ωB97M-V//PBE0-D3(BJ) run on gas-phase reaction SiH2(NEt2)2 → Si(NEt2)2 + H2 finished: ΔrH(298 K) = 138.0 kJ mol⁻¹, Gibbs free energy of reaction at 298 K and 1 bar = 105 kJ mol⁻¹, Gibbs free energy of reaction at 500 K and 1 bar = 81 kJ mol⁻¹, Gibbs free energy of reaction at 700 K and 1 bar = 56 kJ mol⁻¹
r2SCAN on HSE06 geometries run on low quartz (O2Si), Si monovacancy adjacent to a Zr-on-Si substitution, charge -1, spin 1/2, about C1 symmetry, nucleus: O with 1 Si at 1.59 Å and 1 Zr at 2.10 Å, part of the defect, 2.66 Å from the atom with the most spin (remark: in a test radical the isotropic part was over 25% off the all-electron value) finished: isotropic ¹⁷O hyperfine constant A_iso = -9.71 MHz, uniaxial hyperfine constant b of the oxygen-17 nucleus (A∥ = a + 2b) = -6.57 MHz
r2SCAN + Boltzmann transport with a constant mean free path run on hexagonal Al3Ir (P63/mmc), r2SCAN-relaxed structure (remark: this method missed its lab check; a component's sign depends on the scattering that is assumed; the bands' parts of the mean Hall coefficient nearly cancel, so unequal scattering could change even its sign) finished: ordinary low-field Hall coefficient R_H for B ∥ a at 295 K (negative for electrons) = -2.28 ×10⁻¹⁰ m³/C, weak-field ordinary Hall constant at 295 K for a c-axis field (positive if hole-like) = 10.7 ×10⁻¹⁰ m³/C, directionally averaged low-field Hall coefficient R_0 at T = 295 K = 2.06 ×10⁻¹⁰ m³/C
DFT (r2SCAN) run on O vacancy with added F near the amorphous HfO2/amorphous InGaZn4O7 interface, 6.7 Å from interface 1 on the amorphous InGaZn4O7 side (remark: one site in one model; not checked against measurements) finished: F binding energy at fixed charge state q = +1 (free-atom reference, positive = bound) = 6.25 eV
CCSD(T)//ωB97X-D3(BJ) run on ion-pair production in the gas phase (e + InClI2 → InClI⁺ + I⁻ + e) (remark: not checked against measurements) finished: thermochemical threshold at 0 K = 7.33 eV
DFT (PBEsol) run on wurtzite AlN with Zn on 12.5% of the cation sites and Ti on 12.5% of the cation sites, stress-free, one quasi-random Al36Zn6Ti6N48 cell, single domain (remark: the same calculation in r2SCAN+rVV10 missed its lab check) finished: piezoelectric charge coefficient (d33) = 9.9 pm/V, piezoelectric charge coefficient (d31) = -3.8 pm/V, piezoelectric charge coefficient (d15) = -2.9 pm/V, d33,f piezo coefficient of a clamped thin film (c-axis direction) = 6.61 pm/V
r2SCAN-D4//ωB97X-D3(BJ) run on reaction WO2Br(g) + e⁻ → WOBr⁺(g) + O(g) + 2e⁻ (remark: not checked against measurements) finished: thermochemical threshold at 0 K = 15.66 eV
HSE06 on r2SCAN geometries run on amorphous multicomponent oxide with In, Ga and Zn cations in a mole ratio of 2:1:1, In atom (bonded to 5 O and 1 H; to 6 O without the defect; 2.25 Å from the defect) at an O vacancy holding two H (charge 0; as two H on metals; the missing O was bonded to 3 In and 1 Zn; nearest metals In at 2.0 Å, In at 2.2 Å, In at 2.3 Å, Zn at 3.1 Å and Ga at 3.6 Å) (remark: such values missed their lab check, which had only other elements; a learned potential made the glass) finished: ¹¹⁵In quadrupolar coupling constant C_Q = 148 MHz
optB88-vdW//rev-vdW-DF2 run on splitting of chemisorbed CH3C(CH2)CH2 into adsorbed CH3C(CH)CH2 and a hydrogen adatom on Si-terminated Mo3Si(110) (remark: not checked against measurements) finished: ΔE of reaction with adsorbates at infinite separation = 0.35 eV
DFT (PBEsol) run on silicon-doped wurtzite Al0.75Sc0.25N (18.8% of the cation sites) with 6.25% compensating cation vacancies, single-domain, fully relaxed Al24Sc12Si9N48 supercell, one special quasi-random structure (remark: the same calculation in r2SCAN+rVV10 missed its lab check) finished: piezoelectric charge coefficient (d33) = 25.9 pm/V, piezoelectric charge coefficient (d31) = -8.1 pm/V, piezoelectric charge coefficient (d15) = -2.1 pm/V, d33,f piezo coefficient of a clamped thin film (c-axis direction) = 16.11 pm/V
RPBE run on single Rh adatom on a pseudomorphic Rh overlayer one atomic layer thick on Cu(111) (remark: the same calculation in r2SCAN+rVV10 missed its lab check on metal adatoms; the added element's arrangement is assumed) finished: adsorption energy relative to the free atom (negative = bound) = -3.587 eV
ωB97M-V//ωB97X-D3(BJ) run on gas-phase dissociation AlH2(NMe2)⁺ → AlH2 + NMe2⁺ (remark: not checked against measurements; a ground state's spin is unsure; the ion is taken intact, though it has a lower isomer) finished: energy of dissociation at 0 K = 4.83 eV
optB88-vdW//rev-vdW-DF2 run on the reaction CH3CNCH* → CH2CNCH* + H* on Al/Ir-terminated IrAl(110) (remark: the same calculation in rev-vdW-DF2 missed its lab check) finished: E_TS − E_IS, with the adsorbed reactant as initial state = 1.22 eV
scalar-relativistic LDA run on isolated Se⁰–Ta⁰ atom pair, lowest state found, impact parameter b = 0, vs. E_cm (remark: not checked against measurements) finished: r_min(E = 1000 eV) = 0.670 Å, r_min(E = 3000 eV) = 0.4959 Å
PBEsol ΔSCF on r2SCAN+rVV10 geometries run on amorphous InGaZnO4 with 6.9 OH per nm², C atom (bonded to 2 H, O and C; one of 4 alike) of intact adsorbed Si(OEt)4, coverage 0.86 per nm² (remark: not checked against measurements; one small patch, and a learned potential made the glass; the surface is metastable, as it has a lower form; partly dissociated, with a bond stretched by over 18%; a bond of the surface opens) finished: core-level C 1s binding-energy shift (relative to C bonded to 2 H, O and C in gaseous Si(OEt)4) = -1.11 eV
DFT (PBEsol) run on cubic Mo (Im-3m), Mn–vacancy pair moving on the Mo sublattice, path: the lowest for long-range travel finished: activation barrier for hopping = 1.14 eV